{"formula": "the gas-phase reaction Al(CH3CH(CH2)CH3)Cl2 → Al(CH3CH(CH2)CH3)Cl + Cl", "xc": "rev-vdW-DF2//PBE0-D3(BJ)", "remark": "not checked against measurements", "enthalpy change for the reaction at 298 K [kJ mol⁻¹]": 475.1}
{"formula": "TiNiAs", "sg": "#62", "case": "at the r2SCAN equilibrium geometry, lattice constants ordered b < a < c", "xc": "r2SCAN + spin-orbit coupling + Boltzmann transport with a constant mean free path", "remark": "not checked against measurements", "relative resistivity change in a transverse magnetic field (orbital effect, averaged over three axes, B times mean free path of 100 T nm) [%]": 3.2, "relative resistivity change in a transverse magnetic field (orbital effect, averaged over three axes, B times mean free path of 1000 T nm) [%]": 66, "longitudinal orbital magnetoresistance Δρ/ρ at Bℓ = 100 T nm, averaged over three axes [%]": 1.6, "longitudinal orbital magnetoresistance Δρ/ρ at Bℓ = 1000 T nm, averaged over three axes [%]": 27}
{"formula": "clean (110) surface of NiAl", "case": "surface Al atom (bonded to 6 Ni and 2 Al, and to C and Al of the adsorbate; 0.3 Å above the adsorbate-free surface's top heavy atom) beside intact adsorbed AlEt3, surface coverage 1.08 nm⁻²", "xc": "PBEsol ΔSCF on r2SCAN+rVV10 geometries", "remark": "its lab check passed, but had no case like this", "Al 2p3/2 binding energy shift relative to the substrate peak [eV]": 0.20}
{"formula": "Mg", "sg": "#229", "xc": "DFT (r2SCAN)", "remark": "not checked against measurements; the lattice has imaginary phonons at 295 K in one or more functionals", "percentage Mg s character of the projected density of states at the Fermi level [%]": 42, "percentage Mg p character of the projected density of states at the Fermi level [%]": 55, "percentage Mg d character of the projected density of states at the Fermi level [%]": 2}
{"formula": "CO2 adsorbed on Si-terminated ZrSi2(021) (axes c < a < b)", "xc": "RPBE//rev-vdW-DF2", "remark": "the same calculation in rev-vdW-DF2 missed its lab check", "adsorption energy, with more negative values meaning stronger binding [eV]": 0.10, "formation energy E_f with respect to gaseous H2O, CH4 and H2 [eV]": 2.12}
{"formula": "the gas-phase dissociative ionization e⁻ + POBr2 → PBr2 + O⁺ + 2 e⁻", "xc": "PBE0-D3(BJ)//ωB97X-D3(BJ)", "remark": "not checked against measurements", "thermochemical threshold at 0 K [eV]": 18.60}
{"formula": "oxygen vacancy (V_O) in the vicinity of the SiO2/GaN(1-100) interface", "case": "depth 2.2 Å in a-SiO2 from interface 2, 2-fold Si-coordinated site, E_F = E_V(GaN), O2 molecule as reference", "xc": "hybrid DFT (HSE06)", "remark": "one site in one model; not checked against measurements", "E^f (q = +2) [eV]": 3.03, "E^f (q = +1) [eV]": 3.98, "E^f (q = 0) [eV]": 4.92}
{"formula": "Sc + Cs system (two neutral atoms in free space)", "case": "lowest-energy electronic solution found, vs. two non-interacting atoms", "xc": "scalar-relativistic r2SCAN", "remark": "not checked against measurements", "interaction energy at a separation of 1.2 Å [eV]": 88.28, "interaction energy at a separation of 1.3 Å [eV]": 62.41, "interaction energy at a separation of 1.4 Å [eV]": 44.31, "interaction energy at a separation of 1.5 Å [eV]": 31.44, "interaction energy at a separation of 1.6 Å [eV]": 22.30, "interaction energy at a separation of 1.8 Å [eV]": 11.07}